electron-impact ion-pair formation from gas-phase SbH2I giving SbHI⁺ and H⁻ by r²SCAN-D4//ωB97X-D3(BJ) (remark: not checked against measurements) → reaction threshold energy from thermochemistry at 0 K 10.08 eV
the gas-phase dissociative electron attachment e⁻ + ZrClI → ZrI + Cl⁻ by PBE0-D3(BJ)//ωB97X-D3(BJ) (remark: not checked against measurements; a ground state's spin is unsure) → reaction threshold energy from thermochemistry at 0 K 1.71 eV
HfCl3⁺ formation from gas-phase HfHCl3 (e⁻ + HfHCl3 → HfCl3⁺ + H + 2e⁻) by r²SCAN-D4//ωB97X-D3(BJ) (remark: not checked against measurements) → reaction threshold energy from thermochemistry at 0 K 10.94 eV
electron-impact ion-pair formation from gas-phase SF5Cl giving SF5⁺ and Cl⁻ by r²SCAN-D4//ωB97X-D3(BJ) (remark: not checked against measurements) → reaction threshold energy from thermochemistry at 0 K 8.60 eV
the gas-phase dissociative ionization e⁻ + Ir(O2CH) → Ir + O2CH⁺ (rearranged) + 2 e⁻ by PBE0-D3(BJ)//ωB97X-D3(BJ) (remark: not checked against measurements; a ground state's spin is unsure) → reaction threshold energy from thermochemistry at 0 K 10.64 eV
gas-phase dissociative ionization e⁻ + SnMe2(vinyl) → SnMe(vinyl) + CH3⁺ + 2 e⁻ by B2GP-PLYP-D3(BJ)//ωB97X-D3(BJ) (remark: not checked against measurements) → reaction threshold energy from thermochemistry at 0 K 11.27 eV
gas-phase dissociative electron attachment e⁻ + MoCl5(NHMe) → MoCl5⁻ + NHMe by B2GP-PLYP-D3(BJ)//ωB97X-D3(BJ) (remark: not checked against measurements) → reaction threshold energy from thermochemistry at 0 K -2.08 eV
the gas-phase dissociative ionization e⁻ + VO(NH2)3 → V(NH2)3 + O⁺ + 2 e⁻ by B2GP-PLYP-D3(BJ)//ωB97X-D3(BJ) (remark: not checked against measurements) → reaction threshold energy from thermochemistry at 0 K 20.69 eV
GaCl2⁺ + NH3 + 2e⁻ channel in electron ionization of gas-phase GaCl2(NH3) by ωB97M-V//ωB97X-D3(BJ) (remark: not checked against measurements) → reaction threshold energy from thermochemistry at 0 K 9.04 eV
gas-phase dissociative electron attachment e⁻ + (SiMeCl2)2 → CH3SiCl2SiCl2CH2 + H⁻, parent molecule: 1,1,2,2-tetrachloro-1,2-dimethyldisilane by CCSD(T)//ωB97X-D3(BJ) (remark: not checked against measurements) → reaction threshold energy from thermochemistry at 0 K 3.61 eV
gas-phase dissociative electron attachment e⁻ + Co(CO)2(NO)(OH2) → Co(CO)2(OH2)⁻ (as loosely held pieces) + NO by ωB97M-V//ωB97X-D3(BJ) (remark: not checked against measurements; spin-contaminated; a ground state's spin is unsure) → reaction threshold energy from thermochemistry at 0 K 0.95 eV
gas-phase dissociative ionization e⁻ + AlCl2(dmae) → AlCl(dmae)⁺ + Cl + 2 e⁻, dmae: 2-dimethylaminoethoxo by ωB97M-V//ωB97X-D3(BJ) (remark: not checked against measurements) → reaction threshold energy from thermochemistry at 0 K 10.99 eV
gas-phase dissociative electron attachment e⁻ + SnCl3(OiPr) → SnCl3⁻ + OiPr by B2GP-PLYP-D3(BJ)//ωB97X-D3(BJ) (remark: not checked against measurements) → reaction threshold energy from thermochemistry at 0 K -0.90 eV
gas-phase dissociative ionization e⁻ + WMe4 → WMe3 + CH3⁺ + 2 e⁻ by r²SCAN-D4//ωB97X-D3(BJ) (remark: not checked against measurements) → reaction threshold energy from thermochemistry at 0 K 13.03 eV
the gas-phase dissociative electron attachment e⁻ + GeMeBr3 → GeMeBr2⁻ + Br by ωB97M-V//ωB97X-D3(BJ) (remark: not checked against measurements) → reaction threshold energy from thermochemistry at 0 K 0.25 eV
gas-phase negative ion formation via e⁻ + CFClI → CClI⁻ + F by r²SCAN-D4//ωB97X-D3(BJ) (remark: not checked against measurements) → reaction threshold energy from thermochemistry at 0 K 2.32 eV
gas-phase ion-pair formation e⁻ + TaCl5(PMe3) → TaCl5⁻ + PMe3⁺ + e⁻ by r²SCAN-D4//ωB97X-D3(BJ) (remark: not checked against measurements) → reaction threshold energy from thermochemistry at 0 K 6.53 eV
gas-phase dissociative ionization e⁻ + BH(OMe)2 → B(OMe)2⁺ + H + 2 e⁻ by ωB97M-V//ωB97X-D3(BJ) (remark: not checked against measurements) → reaction threshold energy from thermochemistry at 0 K 10.49 eV
gas-phase dissociative electron attachment e⁻ + InMe2F → InMeF + CH3⁻ by PBE0-D3(BJ)//ωB97X-D3(BJ) (remark: not checked against measurements) → reaction threshold energy from thermochemistry at 0 K 2.63 eV
gas-phase dissociative electron attachment e⁻ + SiCl2(NHMe2) → SiCl2⁻ + HNMe2 by B2GP-PLYP-D3(BJ)//ωB97X-D3(BJ) (remark: not checked against measurements) → reaction threshold energy from thermochemistry at 0 K 0.06 eV
appearance of Cl⁺ from gaseous ZrCl2 under electron impact (co-products: ZrCl + 2 e⁻) by CCSD(T)//ωB97X-D3(BJ) (remark: not checked against measurements; a ground state's spin is unsure) → reaction threshold energy from thermochemistry at 0 K 18.35 eV
the gas-phase dissociative electron attachment e⁻ + SiF3(dmae) → SiF2(dmae) + F⁻, dmae: 2-dimethylaminoethoxo by r²SCAN-D4//ωB97X-D3(BJ) (remark: not checked against measurements) → reaction threshold energy from thermochemistry at 0 K 3.37 eV
gas-phase ion-pair formation e⁻ + Ni(C2Me2)(CO)2 → Ni(CO)2⁻ + MeC≡CMe⁺ + e⁻, C2Me2: 2-butyne by r²SCAN-D4//ωB97X-D3(BJ) (remark: not checked against measurements; the double hybrid and the other functionals disagree) → reaction threshold energy from thermochemistry at 0 K 10.05 eV
gas-phase NH2⁺ formation via e⁻ + WO(NH2) → WO + NH2⁺ + 2e⁻ by PBE0-D3(BJ)//ωB97X-D3(BJ) (remark: not checked against measurements; a ground state's spin is unsure) → reaction threshold energy from thermochemistry at 0 K 15.18 eV
the gas-phase ion-pair formation e⁻ + HN3 → N2H⁻ (as loosely held pieces) + N⁺ + e⁻, parent molecule: hydrazoic acid by r²SCAN-D4//ωB97X-D3(BJ) (remark: not checked against measurements) → reaction threshold energy from thermochemistry at 0 K 18.57 eV
gas-phase dissociative ionization e⁻ + GeH3(NHMe) → GeH2(NHMe) + H⁺ + 2 e⁻ by CCSD(T)//ωB97X-D3(BJ) (remark: not checked against measurements) → reaction threshold energy from thermochemistry at 0 K 17.05 eV
gas-phase dissociative ionization e⁻ + V(O)Me → VO + CH3⁺ + 2 e⁻ by r²SCAN-D4//ωB97X-D3(BJ) (remark: not checked against measurements) → reaction threshold energy from thermochemistry at 0 K 12.34 eV
gas-phase dissociative ionization e⁻ + TeH(SMe) → TeH⁺ + SMe + 2 e⁻ by ωB97M-V//ωB97X-D3(BJ) (remark: not checked against measurements) → reaction threshold energy from thermochemistry at 0 K 11.07 eV
appearance of H⁺ from gaseous AlH2(CF3) under electron impact (co-products: AlH(CF3) + 2 e⁻) by B2GP-PLYP-D3(BJ)//ωB97X-D3(BJ) (remark: not checked against measurements) → reaction threshold energy from thermochemistry at 0 K 17.08 eV
gas-phase dissociative ionization e⁻ + GeMe3Cl → GeMe2Cl + CH3⁺ + 2 e⁻ by B2GP-PLYP-D3(BJ)//ωB97X-D3(BJ) (remark: not checked against measurements) → reaction threshold energy from thermochemistry at 0 K 13.15 eV
the gas-phase dissociative ionization e⁻ + GaH2(OMe) → GaH2 + OCH3⁺ (rearranged) + 2 e⁻ by ωB97M-V//ωB97X-D3(BJ) (remark: not checked against measurements) → reaction threshold energy from thermochemistry at 0 K 11.12 eV
electron attachment to an isolated MoO2Cl(OH) molecule with dissociation into neutral MoO2Cl and the OH⁻ anion by CCSD(T)//ωB97X-D3(BJ) (remark: not checked against measurements; some of this molecule's thresholds have a large triples correction) → reaction threshold energy from thermochemistry at 0 K 2.81 eV